Computed values

| Compound | System | Functional | Remark | Result |
|---|---|---|---|---|
| gas-phase abstraction Ir(EtCp)(cod) + CH3 → Ir(cyclo[C(CHCH3)CHCHCHCH])(cod) + CH4 | cod: 1,5-cyclooctadiene | ωB97M-V//ωB97X-D3(BJ) | this method missed its lab check on activation energies | ΔH‡(298 K) relative to separated reactants on the doublet surface 37.6 kJ mol⁻¹ |
| the gas-phase reaction SiH3(OEt) → SiH4 + MeCHO | - | CCSD(T)//PBE0-D3(BJ) | not checked against measurements | single-step barrier height in enthalpy at 298 K 299.4 kJ mol⁻¹ |
| the gas-phase ligand exchange CuCl + SiH2Cl2 → CuH + SiHCl3 | - | PBE0-D3(BJ)//ωB97X-D3(BJ) | not checked against measurements; the saddle lies below the separated products | 298 K activation enthalpy for the singlet channel measured from the separated-reactant asymptote 13.2 kJ mol⁻¹ |
| the gas-phase reaction ScMe3 + NH3 → ScMe2(NH2) + CH4 | - | r2SCAN-D4//PBE0-D3(BJ) | not checked against measurements; the reactants first form a complex; the barrier from the reactants' complex may be much higher | enthalpy of activation, ΔH‡, at T = 298 K for a single step, with separated reactants as the zero of enthalpy -78.7 kJ mol⁻¹ |
| gas-phase reaction HfCl4 + H2O → HfCl3(OH) + HCl | - | PBE0-D3(BJ) | not checked against measurements; the saddle lies below the separated products; the barrier from the reactants' complex may be much higher | enthalpy of activation, ΔH‡, at T = 298 K for a single step, with separated reactants as the zero of enthalpy 11.7 kJ mol⁻¹; entropic term ΔS‡ of the one-step barrier at 298 K and 1 bar, measured from separated reactants -131 J/(mol K) |
| gas-phase reaction AlH2(iPr-amd) → AlH(CH3CH(CH3)NC(CH2)NCH(CH3)CH3) + H2 | iPr-amd: N,N'-diisopropylacetamidinate | ωB97M-V//PBE0-D3(BJ) | this method missed its lab check on main-group barriers | activation enthalpy of an individual reaction step at 298 K 214.2 kJ mol⁻¹ |
| vapor-phase conversion of CrO2Cl2 and Al(CH3)3 into CrO2(CH3)Cl and Al(CH3)2Cl by exchange of ligands | - | PBE0-D3(BJ)//ωB97X-D3(BJ) | not checked against measurements | 298 K activation enthalpy for the singlet channel measured from the separated-reactant asymptote -2.6 kJ mol⁻¹ |
| gas-phase reaction AlF3 + H2S → AlF2(SH) + HF | - | r2SCAN-D4//PBE0-D3(BJ) | not checked against measurements; the saddle lies below the separated products; the barrier from the reactants' complex may be much higher | enthalpy of activation, ΔH‡, at T = 298 K for a single step, with separated reactants as the zero of enthalpy -15.4 kJ mol⁻¹ |
| gas-phase reaction Zr(NMe2)3(NEt2) → ZrH(NMe2)3 + EtN=CHMe | - | PBE0-D3(BJ) | not checked against measurements; the saddle lies below the separated products | single-step barrier height in enthalpy at 298 K 158.1 kJ mol⁻¹; one-step entropy change on activation at 298 K and 1 bar -16 J/(mol K) |
| the gas-phase reaction AlEtCl2 → AlHCl2 + C2H4 | - | ωB97M(2)//PBE0-D3(BJ) | the same calculation in ωB97M-V missed its lab check | single-step barrier height in enthalpy at 298 K 159.7 kJ mol⁻¹ |
| gas-phase reaction HF + Si(OH)(OSiH3)3 → H2O + SiF(OSiH3)3 | second reactant: a molecular model of a lone silanol; surface modeled: silica | PW6B95-D3(BJ)//ωB97X-D3(BJ) | not checked against measurements | 298 K activation enthalpy for the singlet channel measured from the separated-reactant asymptote 59.8 kJ mol⁻¹ |
| the gas-phase reaction MoH2Cp2 + cyclo[OSiH2OSiH2] → MoH(OSiH2OSiH3)Cp2 | second reactant: a molecular model of a siloxane ring of two Si; surface modeled: silica | ωB97M-V//ωB97X-D3(BJ) | not checked against measurements | 298 K activation enthalpy for the singlet channel measured from the separated-reactant asymptote 149.1 kJ mol⁻¹ |